{"formula": "underdense amorphous InGaZnO4 of density 5.24 g/cm³", "case": "O atom (bonded to 2 In, 1 Ga and 1 Zn; 2.78 Å from the defect) at an O vacancy (charge +2; the missing O was bonded to 2 In and 2 Zn; nearest metals Zn at 2.3 Å, Zn at 3.1 Å, In at 3.1 Å and In at 3.2 Å)", "xc": "r2SCAN meta-GGA", "remark": "such values missed their lab check; a learned potential made the glass", "quadrupole coupling C_Q of ¹⁷O [MHz]": 1.62, "field-gradient asymmetry η": 0.48}